DFT results

Calculations on the aqueous reaction H2O2 + GeH2(GeH3)2 → GeH2(OOH)(GeH3) + GeH4 (undissociated molecules at 1 mol/L in pure water, no explicit solvent) with ωB97M-V/C-PCM//B3LYP-D4 (remark: checked against only a few measurements) yield a Gibbs energy of reaction at 25 °C of 16.7 kJ/mol.
Calculations on the aqueous reaction HF + In(OH)2(OInF(OH)(H2O))(H2O) → InF2(OH)(H2O) + In(OH)3(H2O) (undissociated molecules at 1 mol/L in pure water, no explicit solvent) with ωB97M-V/C-PCM//B3LYP-D4 (remark: checked against only a few measurements) yield a Gibbs energy of reaction at 25 °C of 7.0 kJ/mol.
Calculations on the reaction H3PO4 + Si(OH)3(SiH3) → Si(OH)3(OP(O)(OH)2) + SiH4 in aqueous solution (pure water as a continuum only, non-dissociated solutes at 1 mol/L) with ωB97M-V/C-PCM//B3LYP-D4 (remark: checked against only a few measurements) yield a Gibbs energy of reaction at 25 °C of -128.1 kJ/mol.
Calculations on the aq. reaction producing CH3COOH + GeH2F(OGeH3) from CH3C(O)OOH + GeH2F(GeH3) (pure water as a continuum only, non-dissociated solutes at 1 mol/L) with PBE0-D3(BJ)/SMD//B3LYP-D4 (remark: checked against only a few measurements) yield a Gibbs energy of reaction at 25 °C of -352.0 kJ/mol.
With LC-ωPBE-D3(BJ)/SMD//B3LYP-D4, we obtain for the reaction B(NH2)2(NHB(OH)(NH2)) + H2O → B(NH2)3 + B(OH)2(NH2) in aqueous solution (pure water as a continuum only, non-dissociated solutes at 1 mol/L) (remark: checked against only a few measurements) a Gibbs energy of reaction at 25 °C of -40.6 kJ/mol.
Calculations on the aqueous reaction H10N6Si4 (SMILES N1[SiH]2N[SiH]3N[SiH]1N[SiH](N2)N3) + H2O → H12N6OSi4 (SMILES N[SiH]1N[SiH]2N[SiH](O)N[SiH](N1)N2) (pure water as a continuum only, non-dissociated solutes at 1 mol/L) with ωB97M-V/SMD//B3LYP-D4 (remark: checked against only a few measurements) yield a Gibbs energy of reaction at 25 °C of -86.0 kJ/mol and an electronic energy of reaction of -117.1 kJ/mol.
With r2SCAN-D4/SMD//B3LYP-D4, we obtain for the aq. reaction producing SiF(OH)(PH2)(SiH3) + H2 from HF + SiH(OH)(PH2)(SiH3) (pure water as a continuum only, non-dissociated solutes at 1 mol/L) (remark: checked against only a few measurements; the continuum hydrates HF too weakly) a Gibbs energy of reaction at 25 °C of -120.5 kJ/mol.
With PBE0-D3(BJ)/SMD//B3LYP-D4, we obtain for CH3COOH + Ta(O)(OH)2(OTa(O)(OH)2) → Ta(O)(OH)2(OC(O)(CH3)) + Ta(O)(OH)3 (aqueous phase) (pure water as a continuum only, non-dissociated solutes at 1 mol/L) (remark: checked against only a few measurements) a Gibbs energy of reaction at 25 °C of 28.1 kJ/mol.
Calculations on the aq. reaction producing SiHF(OSiH3)2 + SiH3(OH) from HF + SiH(OSiH3)3 (pure water as a continuum only, non-dissociated solutes at 1 mol/L) with ωB97M-V/C-PCM//B3LYP-D4 (remark: checked against only a few measurements) yield a Gibbs energy of reaction at 25 °C of -24.7 kJ/mol.
With ωB97M-V/C-PCM//B3LYP-D4, we obtain for the aqueous reaction NH3 + Si(OH)4 → Si(OH)3(NH2) + H2O (undissociated molecules at 1 mol/L in pure water, no explicit solvent) (remark: checked against only a few measurements) a Gibbs energy of reaction at 25 °C of 50.0 kJ/mol.
With DLPNO-CCSD(T)/CBS//B3LYP-D4 plus ωB97M-V/SMD solvation, we obtain for the aqueous reaction H2O2 + H15FOSi10 (SMILES O[Si]1(F)[SiH]2[SiH2][SiH]3[SiH2][SiH]([SiH2]2)[SiH2][SiH]1[SiH2]3) → H2O + H15FO2Si10 (SMILES O[Si]1(F)O[SiH]2[SiH2][SiH]3[SiH2][SiH]([SiH2]2)[SiH2][SiH]1[SiH2]3) (undissociated molecules at 1 mol/L in pure water, no explicit solvent) (remark: checked against only a few measurements) a Gibbs energy of reaction at 25 °C of -524.1 kJ/mol.
Calculations on the aqueous reaction H3PO4 + Ti(NH2)3(NHTi(NH2)3) → Ti(NH2)4 + Ti(NH2)3(OP(O)(OH)2) (pure water as a continuum only, non-dissociated solutes at 1 mol/L) with ωB97M-V/C-PCM//B3LYP-D4 (remark: checked against only a few measurements) yield a Gibbs energy of reaction at 25 °C of -98.9 kJ/mol.
Calculations on the aqueous reaction H3PO4 + Sc(OH)2(NHSc(OH)2(H2O))(H2O) → Sc(OH)2(OP(O)(OH)2)(H2O) + Sc(OH)2(NH2)(H2O) (undissociated molecules at 1 mol/L in pure water, no explicit solvent) with ωB97M-V/C-PCM//B3LYP-D4 (remark: checked against only a few measurements) yield a Gibbs energy of reaction at 25 °C of -97.1 kJ/mol.
Calculations on the aq. reaction producing SiH3(CH2CH3) + SiF3(OH) from SiF3(CH2CH2SiH3) + H2O (pure water as a continuum only, non-dissociated solutes at 1 mol/L) with ωB97M-V/C-PCM//B3LYP-D4 (remark: checked against only a few measurements) yield a Gibbs energy of reaction at 25 °C of -100.1 kJ/mol.
Calculations on the aq. reaction producing GeH4 + GeH(OH)3 from H2O + GeH(OH)2(GeH3) (pure water as a continuum only, non-dissociated solutes at 1 mol/L) with PBE0-D3(BJ)/SMD//B3LYP-D4 (remark: checked against only a few measurements) yield a Gibbs energy of reaction at 25 °C of -9.7 kJ/mol.
With DLPNO-CCSD(T)/CBS//B3LYP-D4 plus ωB97M-V/SMD solvation, we obtain for the aq. reaction producing HBr + SiH(OH)(SiH3)2 from H2O + SiHBr(SiH3)2 (pure water as a continuum only, non-dissociated solutes at 1 mol/L) (remark: checked against only a few measurements) a Gibbs energy of reaction at 25 °C of 22.3 kJ/mol.
Calculations on the aqueous reaction CH3C(O)OOH + H8OSi4 (SMILES O[SiH]1[SiH2][SiH2][SiH2]1) → CH3COOH + H8O2Si4 (SMILES O[SiH]1O[SiH2][SiH2][SiH2]1) (undissociated molecules at 1 mol/L in pure water, no explicit solvent) with r2SCAN-D4/SMD//B3LYP-D4 (remark: checked against only a few measurements) yield a Gibbs energy of reaction at 25 °C of -531.1 kJ/mol.
Calculations on the reaction Si(CH3)3(OSiF3) + H3PO4 → Si(OH)(CH3)3 + SiF3(OP(O)(OH)2) in water (pure water as a continuum only, non-dissociated solutes at 1 mol/L) with ωB97M-V/C-PCM//B3LYP-D4 (remark: checked against only a few measurements) yield a Gibbs energy of reaction at 25 °C of 37.3 kJ/mol.
Calculations on the formation of SiF(OH)3 and Si(OH)4 from H2O and Si(OH)3(OSiF(OH)2) in an aqueous medium (pure water as a continuum only, non-dissociated solutes at 1 mol/L) with DLPNO-CCSD(T)/CBS//B3LYP-D4 plus ωB97M-V/SMD solvation (remark: checked against only a few measurements) yield a Gibbs energy of reaction at 25 °C of 3.9 kJ/mol.
With DLPNO-CCSD(T)/CBS//B3LYP-D4 plus ωB97M-V/SMD solvation, we obtain for the aq. reaction producing H2O + S(GeH3)(OGeH2OH) from H2O2 + S(GeH3)(GeH2OH) (pure water as a continuum only, non-dissociated solutes at 1 mol/L) (remark: checked against only a few measurements) a Gibbs energy of reaction at 25 °C of -179.4 kJ/mol.
With ωB97M-V/SMD//B3LYP-D4, we obtain for the reaction H3PO4 + Ti(OH)3(OTiF3) → TiF3(OP(O)(OH)2) + Ti(OH)4 in aqueous solution (pure water as a continuum only, non-dissociated solutes at 1 mol/L) (remark: checked against only a few measurements) a Gibbs energy of reaction at 25 °C of 25.0 kJ/mol and an electronic energy of reaction of 34.2 kJ/mol.
Calculations on the aqueous reaction H3PO4 + Si2H6 → P(O)(OH)2(OSiH3) + SiH4 (undissociated molecules at 1 mol/L in pure water, no explicit solvent) with ωB97M-V/C-PCM//B3LYP-D4 (remark: checked against only a few measurements) yield a Gibbs energy of reaction at 25 °C of -84.3 kJ/mol.
Calculations on the aq. reaction producing CH3COOH + Ge(OH)(GeH3)2(OGeH3) from CH3C(O)OOH + Ge(OH)(GeH3)3 (pure water as a continuum only, non-dissociated solutes at 1 mol/L) with PBE0-D3(BJ)/SMD//B3LYP-D4 (remark: checked against only a few measurements) yield a Gibbs energy of reaction at 25 °C of -347.2 kJ/mol.
With PBE0-D3(BJ)/SMD//B3LYP-D4, we obtain for the conversion of Zn(OH)(OGa(OH)2(H2O))(H2O)2 into GaF(OH)2(H2O) and Zn(OH)2(H2O)2 by reaction with HF in water (pure water as a continuum only, non-dissociated solutes at 1 mol/L) (remark: checked against only a few measurements; the continuum hydrates HF too weakly) a Gibbs energy of reaction at 25 °C of 30.5 kJ/mol.